Calculations on As3 O14 Sb1 Si2 (P3, No. 143) with r2SCAN meta-GGA (remark: doubtful: the cell and its end members may not have kept one structure) yield an energy of mixing from SiSb2O7 and SiAs2O7 in the P63/m structure of 9.604 meV/atom.

With SevenNet-0 (machine-learned potential), we obtain for As1 O7 Sb1 Si1 (P6_3, No. 173) (remark: doubtful: the cell and its end members may not have kept one structure) an energy of mixing from SiSb2O7 and SiAs2O7 in the P63/m structure of 8.666 meV/atom.